{"formula": "α-cristobalite SiO2(101) slab bearing 4.9 single silanols (≡Si-OH) per square nanometer of surface", "case": "band of the C-C stretch of CH2 bonded to two C (mixed with the bend of CH bonded to two C and Ru; one mode per cell) at the reacting site after the step Ru(chd)(CO)3 → Ru(chd)(CO)2* + CO (chd = 1,3-cyclohexadiene), 1.6 nm² cell", "xc": "PBEsol", "remark": "the product may have lower forms", "average length of the bonds undergoing the stretching vibration [Å]": 1.524}